| compound | space group | method | result |
|---|---|---|---|
| fresnoite-type (NH₄)₂V₃O₈ | - | r²SCAN+U+rVV10 | electrons per atom (filled shells, O 2p) 4.8; band centre from the valence band top (filled shells, O 2p) -3.91 eV |
| tetragonal Y₂Rh₄Pt₂B | I4/mmm, no. 139 | r²SCAN | electrons per atom (filled shells, Y 4d) 2.1; band centre from the Fermi level (filled shells, Y 4d) -2.81 eV; electrons per atom (filled shells, Rh 4d) 8.3; band centre from the Fermi level (filled shells, Rh 4d) -2.32 eV; electrons per atom (filled shells, Pt 5d) 8.9; band centre from the Fermi level (filled shells, Pt 5d) -3.59 eV |
| trigonal Bi₃Te₂Se | P-3m1, no. 164 | r²SCAN+rVV10 | electrons per atom (filled shells, Bi 6s) 1.9; band centre from the Fermi level (filled shells, Bi 6s) -11.21 eV; electrons per atom (filled shells, Bi 6p) 2.7; electrons per atom (filled shells, Te 5s) 1.9; band centre from the Fermi level (filled shells, Te 5s) -11.50 eV; electrons per atom (filled shells, Te 5p) 4.4 |
| tetragonal HfZrO₄ | I4₁md, no. 109 | r²SCAN | electrons per atom (filled shells, Hf 5d) 1.6; band centre from the valence band top (filled shells, Hf 5d) -3.17 eV; electrons per atom (filled shells, Zr 4d) 1.7; band centre from the valence band top (filled shells, Zr 4d) -3.13 eV; electrons per atom (filled shells, O 2p) 4.9; band centre from the valence band top (filled shells, O 2p) -2.15 eV |
| C14H6CuN7 | C2221 | r²SCAN+rVV10 | electrons per atom (filled shells, H 1s) 0.6; band centre from the valence band top (filled shells, H 1s) -5.86 eV |
| Sc3Ru3GeP2 | P-62m | r²SCAN | electrons per atom (filled shells, Ge 4p) 2.8; band centre from the Fermi level (filled shells, Ge 4p) -4.12 eV; electrons per atom (filled shells, P 3p) 3.9; band centre from the Fermi level (filled shells, P 3p) -4.15 eV |
| hexagonal Ba₃LaRuIrO₉ | P6₃mc, no. 186 | r²SCAN | electrons per atom (filled shells, Ru 4d) 5.6; band centre from the valence band top (filled shells, Ru 4d) -5.07 eV; electrons per atom (filled shells, Ir 5d) 6.6; band centre from the valence band top (filled shells, Ir 5d) -3.81 eV; electrons per atom (filled shells, O 2p) 4.9; band centre from the valence band top (filled shells, O 2p) -3.53 eV |
| SrSe2 | I4/mcm | r²SCAN+rVV10 | electrons per atom (filled shells, Se 4p) 4.8; band centre from the valence band top (filled shells, Se 4p) -3.02 eV |
| rhombohedral Na₄PaNp₃Se₈ | R-3m, no. 166 | r²SCAN+rVV10 | electrons per atom (filled shells, Pa 6d) 2.4; electrons per atom (filled shells, Pa 5f) 1.9; band centre from the Fermi level (filled shells, Pa 5f) -0.93 eV; electrons per atom (filled shells, Np 6d) 2.0; electrons per atom (filled shells, Np 5f) 4.2; band centre from the Fermi level (filled shells, Np 5f) -1.32 eV |
| orthorhombic Li₃CrF₆ | - | r²SCAN+U | electrons per atom (filled shells, Cr 3d) 3.9; band centre from the valence band top (filled shells, Cr 3d) -1.97 eV; electrons per atom (filled shells, F 2p) 5.7; band centre from the valence band top (filled shells, F 2p) -3.58 eV |
| monoclinic Ga₂AlVO₆ | C2/c, no. 15 | r²SCAN+U | electrons per atom (filled shells, Ga 4s) 0.5; band centre from the valence band top (filled shells, Ga 4s) -7.43 eV; electrons per atom (filled shells, Ga 4p) 0.8; band centre from the valence band top (filled shells, Ga 4p) -5.30 eV; electrons per atom (filled shells, Al 3p) 0.6; band centre from the valence band top (filled shells, Al 3p) -5.48 eV |
| monoclinic Sc₄GeTe₄ | C2/m, no. 12 | r²SCAN+rVV10 | electrons per atom (filled shells, Te 5s) 1.8; band centre from the Fermi level (filled shells, Te 5s) -11.33 eV; electrons per atom (filled shells, Te 5p) 4.6; band centre from the Fermi level (filled shells, Te 5p) -2.91 eV |
| tetragonal BaPdAuGaSn | P4/nmm, no. 129 | r²SCAN | electrons per atom (filled shells, Sn 5p) 3.0; band centre from the Fermi level (filled shells, Sn 5p) -2.58 eV |
| La4MgIn2 | R-3m | r²SCAN | electrons per atom (filled shells, La 5d) 2.2; band centre from the Fermi level (filled shells, La 5d) -1.29 eV; electrons per atom (filled shells, La 4f) 0.1; band centre from the Fermi level (filled shells, La 4f) -0.90 eV; electrons per atom (filled shells, In 5s) 1.2; band centre from the Fermi level (filled shells, In 5s) -5.39 eV |
| orthorhombic Ca₃IrAg₂ | Cmmm, no. 65 | r²SCAN | electrons per atom (filled shells, Ir 5d) 8.8; band centre from the Fermi level (filled shells, Ir 5d) -1.75 eV; electrons per atom (filled shells, Ag 4d) 9.9; band centre from the Fermi level (filled shells, Ag 4d) -5.11 eV |
| tetragonal Sr₂Ir₄ZnSb₃ | P-4m2, no. 115 | r²SCAN | electrons per atom (filled shells, Sb 5p) 3.6; band centre from the Fermi level (filled shells, Sb 5p) -4.30 eV |
| tetragonal MnIr₅Al₄ | P4/mmm, no. 123 | r²SCAN | electrons per atom (filled shells, Mn 3d) 5.5; band centre from the Fermi level (filled shells, Mn 3d) -2.81 eV; electrons per atom (filled shells, Ir 5d) 8.2; band centre from the Fermi level (filled shells, Ir 5d) -3.71 eV; electrons per atom (filled shells, Al 3p) 2.2; band centre from the Fermi level (filled shells, Al 3p) -5.31 eV |
| monoclinic Ag₂In₂Ga | C2/m, no. 12 | r²SCAN | electrons per atom (filled shells, Ag 4d) 9.7; band centre from the Fermi level (filled shells, Ag 4d) -5.44 eV; electrons per atom (filled shells, In 5s) 1.3; band centre from the Fermi level (filled shells, In 5s) -4.91 eV; electrons per atom (filled shells, In 5p) 1.9; band centre from the Fermi level (filled shells, In 5p) -3.49 eV |
| monoclinic AsTeSe | C2/m, no. 12 | r²SCAN+rVV10 | electrons per atom (filled shells, As 4s) 1.9; band centre from the valence band top (filled shells, As 4s) -10.81 eV; electrons per atom (filled shells, As 4p) 2.9; electrons per atom (filled shells, Te 5s) 1.9; band centre from the valence band top (filled shells, Te 5s) -11.50 eV; electrons per atom (filled shells, Te 5p) 4.0 |
| orthorhombic NbPt₆Cu₅ | Cmmm, no. 65 | r²SCAN | electrons per atom (filled shells, Nb 4d) 4.1; band centre from the Fermi level (filled shells, Nb 4d) -4.00 eV; electrons per atom (filled shells, Pt 5d) 9.0; band centre from the Fermi level (filled shells, Pt 5d) -3.57 eV; electrons per atom (filled shells, Cu 3d) 9.7; band centre from the Fermi level (filled shells, Cu 3d) -2.59 eV |
| triclinic C₁₀H₂₀Cl₂CuN₄O₁₀ | P-1, no. 2 | r²SCAN+rVV10 | electrons per atom (filled shells, C 2p) 2.4; band centre from the valence band top (filled shells, C 2p) -5.55 eV; electrons per atom (filled shells, O 2p) 4.9; band centre from the valence band top (filled shells, O 2p) -3.74 eV; electrons per atom (filled shells, Cl 3p) 5.0; band centre from the valence band top (filled shells, Cl 3p) -3.29 eV |
| Rb5LaO4 | Pmmn | r²SCAN+rVV10 | electrons per atom (filled shells, Rb 4p) 5.9; band centre from the valence band top (filled shells, Rb 4p) -10.83 eV; electrons per atom (filled shells, La 5d) 1.5; band centre from the valence band top (filled shells, La 5d) -1.29 eV; electrons per atom (filled shells, La 4f) 0.2; band centre from the valence band top (filled shells, La 4f) -0.86 eV |
| WTeO6 | R-3 | r²SCAN | electrons per atom (filled shells, W 5d) 3.0; band centre from the valence band top (filled shells, W 5d) -4.36 eV; electrons per atom (filled shells, Te 5s) 0.6; band centre from the valence band top (filled shells, Te 5s) -9.97 eV; electrons per atom (filled shells, Te 5p) 1.1; band centre from the valence band top (filled shells, Te 5p) -6.00 eV |
| tetragonal PbZnCl₄ | I4₁/amd, no. 141 | r²SCAN+rVV10 | electrons per atom (filled shells, Pb 6s) 2.0; band centre from the valence band top (filled shells, Pb 6s) -5.70 eV; electrons per atom (filled shells, Pb 6p) 1.2; electrons per atom (filled shells, Zn 3d) 10; band centre from the valence band top (filled shells, Zn 3d) -5.08 eV; electrons per atom (filled shells, Cl 3p) 5.6 |